r2SCAN meta-GGA run on NbWMo (C2/m), (110) surface, 7.8 Å film finished: WF = 3.98 eV
r2SCAN meta-GGA run on KCrS2 (P-3m1), (11-20) surface, 5.4 Å film finished: magnetization M = 0.58 Bohr magnetons per atom
HSE06 hybrid DFT run on Ca2Au3Sn2 (C2/m, No. 12), neutral Sn vacancy defect (11-fold site), supercell of 42 atoms finished: density of states N(E) averaged over approximately E_F ± 0.4 eV = 0.298 states/eV per atom
DFT-LDA run on Pb5Se2Te3 (I4/mmm), (100) surface, 8.9 Å film finished: VBM depth below vacuum = 4.88 eV